Computed values

ordered Hf0.75Zr0.25S2 [R-3m], two-dimensional structure, thickness 1 layer by LDA => conduction band minimum below the vacuum level 5.46 eV
(11-20)-oriented ordered MgSe0.5Te0.5 surface [P3m1], film thickness 8.8 Å by HISS => conduction band minimum below the vacuum level 3.01 eV
(10-11)-oriented Ce2N2Se surface [P-3m1], film thickness 12.1 Å by r²SCAN+D3(BJ)-ATM => conduction band minimum below the vacuum level 1.68 eV
(10-10)-oriented Cd5Te6Zn surface [P31m], film thickness 6.8 Å by HSEsol => conduction band minimum below the vacuum level 3.42 eV
Br2S2Zr, point defect S_Br^× in a sheet, 30 atoms/cell by r²SCAN+D3(BJ)-ATM (remark: doubtful) => conduction band minimum below the vacuum level 5.77 eV
(100)-oriented ordered Mg0.5Cd0.5S0.5Se0.5 surface [Pmn2_1], film thickness 6.2 Å by MGGAC => conduction band minimum below the vacuum level 3.14 eV
(010)-oriented AlGaSSe2 surface [Cc], film thickness 23.0 Å by HSE06 => conduction band minimum below the vacuum level 3.53 eV
(010)-oriented BrN3Pb surface [Pnma], film thickness 4.2 Å by r²SCAN => conduction band minimum below the vacuum level 3.21 eV
(11-20)-oriented BrEu2H3 surface [P-3m1], film thickness 7.9 Å by PBEsol => conduction band minimum below the vacuum level 1.87 eV
BaFSbSe2 [P2_1/c], two-dimensional structure, 2-layer by EV93 => conduction band minimum below the vacuum level 3.74 eV
(110)-oriented Pb2S3Sn surface [Pmmn], film thickness 11.7 Å by HSE06 => conduction band minimum below the vacuum level 3.24 eV
RbHS (rubidium bisulfide) [P2_1/m], (010) facet, film thickness 10.1 Å by HSE12s => conduction band minimum below the vacuum level 1.46 eV
ordered Rb0.2K0.8F, (110) surface slab, thickness ≈ 11 Å, indexed as {321} in the underlying cubic cell by r²SCAN => conduction band minimum below the vacuum level 0.58 eV
ClLiO2 [P4_2/ncm], two-dimensional structure, 3-layer by r²SCAN => conduction band minimum below the vacuum level 1.80 eV
Pb2O3 (dilead trioxide), (001) surface slab, with a thickness of about 9 Å by HSE06 => conduction band minimum below the vacuum level 4.05 eV
(100)-oriented ordered Hg0.2Zn0.8S0.6Se0.4 surface [Imm2], film thickness 7.9 Å by HSE06 => conduction band minimum below the vacuum level 3.84 eV
InAlPAs [Cm], (010) surface, 8.2 Å film by sX-LDA => conduction band minimum below the vacuum level 4.13 eV
(11-20)-oriented IMgO6Tl surface [P312], film thickness 7.8 Å by optPBE-vdW => conduction band minimum below the vacuum level 6.93 eV
(001)-oriented Cl6Pb2Pd surface [P2_1/c], film thickness 16.1 Å by HSE06 => conduction band minimum below the vacuum level 4.26 eV
(010)-oriented PbS2Sn surface [C2/m], film thickness 8.2 Å by HISS => conduction band minimum below the vacuum level 3.18 eV
(001)-oriented ordered Si0.5Ge0.5 surface [Pnnm], 7.9-Å-thick slab passivated with hydrogen by rMS-RPBEl => conduction band minimum below the vacuum level 3.14 eV
(010)-oriented Pb3S2Te surface [C2/c], film thickness 13.0 Å by r²SCAN => conduction band minimum below the vacuum level 3.66 eV
BrHSZr, point defect V_Zr^× in a sheet, 48 atoms/cell by PBEsol (remark: doubtful) => conduction band minimum below the vacuum level 4.96 eV
LaLuO3 (lanthanum lutetium oxide) [P6_3/mmc], (11-20) facet, film thickness 7.6 Å by PBEsol => conduction band minimum below the vacuum level 1.74 eV
(010)-oriented ordered PbS0.25Se0.75 surface [C2/m], film thickness 4.3 Å by HSE06 => conduction band minimum below the vacuum level 2.97 eV
Bi2Se2Te, point defect S_Se (3-fold site) in a sheet, 12.5% S doping by PBEsol (remark: doubtful) => conduction band minimum below the vacuum level 4.52 eV
(11-20)-oriented AlHPRb surface [P6_3mc], film thickness 7.9 Å by HSE06 => conduction band minimum below the vacuum level 1.42 eV
ZnSnO3 (zinc tin trioxide) [R3m], two-dimensional structure, thickness 1 layer by HSE06+D3(BJ) (remark: doubtful) => conduction band minimum below the vacuum level 5.90 eV
(100)-oriented BiLaO3 surface [Pnma], film thickness 9.7 Å by PBEsol => conduction band minimum below the vacuum level 3.02 eV
PaCl4 (protactinium(IV) chloride) [I4_1/amd], (001) facet, film thickness 9.4 Å by r²SCAN => conduction band minimum below the vacuum level 4.86 eV
BiCuSeTe, point defect Se_Te^× in a sheet, 32 atoms/cell by LDA => conduction band minimum below the vacuum level 5.06 eV
CdS (cadmium monosulfide) [P4_2/mnm], (101) facet, film thickness 10.7 Å by r²SCAN => conduction band minimum below the vacuum level 4.21 eV; vs experimental value: CdS (P63mc): electron affinity 4.6 eV